Simulation summary

Formula & Space group & System & Functional & Remark & Result \\
\hline
α-quartz SiO2(0001) carrying 9.7 F/nm², where 0.7 O/nm² were each replaced by 2 F & - & reaction O(surface) + 2 HF(g) → 2 F(surface) + H2O(g), 1.44 nm² slab cell & RPBE//r2SCAN+rVV10 & not checked against measurements & mean energy of reaction for building up this coverage from zero -0.58 eV \\
hydroxylated alpha-Al2O3 (0001) carrying 15.3 × 10¹⁴ bridging OH/cm² & - & band of the bend of OH bonded to two Al (the 2nd highest in wavenumber of 3 such; 3 modes per cell) at the reacting site after the step Ru(chd)(CO)3 → Ru(chd)(CO)2* + CO (chd = 1,3-cyclohexadiene), 1.4 nm² per periodic cell & r2SCAN+rVV10 & the product may have lower forms; less sure, as it couples to atoms that were held & participation of the named motion in the band 77 % \\
a-Mo60Si15C25 & - & melt-quench model & DFT-PBEsol & some light atoms bonded to each other; a learned potential made the glass & density of states at the Fermi energy N(EF) 0.55 states/(eV atom) \\
Si-terminated ZrSi2(021) slab with one Zn atom substituted for Si in its uppermost atomic plane & - & in the c < a < b setting & rev-vdW-DF2 & metastable, as the impurity lies lower away from the site & vertical offset of Zn above the highest atoms of the clean substrate 0.47 Å; shift of Zn from its lattice site 0.55 Å; nearest Zn–Si separation 2.67 Å; nearest Zn–Zr separation 2.86 Å; Zn Bader charge -0.21 e; maximal displacement magnitude among host atoms 0.15 Å \\
non-crystalline In–Ga–Zn oxide with [In]:[Ga]:[Zn] = 3:2:1 & - & In atom (bonded to 6 O; 3.51 Å from the defect) at an O vacancy holding two H (charge +2; as one H on metal and a hydroxyl; the missing O was bonded to 2 In and 2 Ga; nearest metals Ga at 1.7 Å, In at 2.3 Å, In at 2.4 Å, Ga at 2.6 Å and In at 3.5 Å) & LAK on r2SCAN geometries & such values missed their lab check, which had only other elements; a learned potential made the glass & ¹¹⁵In quadrupolar coupling constant C_Q 158 MHz \\
non-crystalline In–Ga–Zn oxide with [In]:[Ga]:[Zn] = 5:1:6 & - & In atom (neighbours O at 2.12, 2.17, 2.18 and 2.20 Å; H at 1.86 Å; nearest metal Zn at 3.17 Å; 1.86 Å from the defect) at an O vacancy with one H 2.0 Å away (charge -1; as H on metal; the missing O was bonded to 1 In, 1 Ga and 1 Zn; the metals nearest to the vacant site are Zn at 1.6 Å, Ga at 1.7 Å, In at 2.3 Å, Zn at 3.4 Å and In at 3.4 Å) & HSE06 ΔSCF on r2SCAN geometries & not checked against measurements; a learned potential made the glass; it may ionize in a larger cell; metals trap two of the electrons, and in HSE06 such forms are almost never as stable as charge +1; without the cell's charged background, about 0.2 eV higher per unit of positive charge & In 3d binding energy relative to the average for indium in the defect-free film -0.05 eV \\
TaB2 & P6/mmm & Fe incorporated on the Ta sublattice & optB86b-vdW on r2SCAN geometries & not checked against measurements & solution energy of Fe relative to bulk Fe and bulk Ta 1.06 eV \\
amorphous HfO2 surface with 6.7 OH groups per nm² & - & band of the O-H stretch of hydrogen-bonded OH bonded to two Hf (one mode per cell) at the reacting site before the step O-H* + SiMe3(NMe2) → O-SiMe3* + HNMe2, 1.2 nm² per periodic cell & DFT-PBEsol & not checked against measurements; one small patch, and a learned potential made the glass & infrared intensity per cell for polarization perpendicular to the surface 6.5 km/mol \\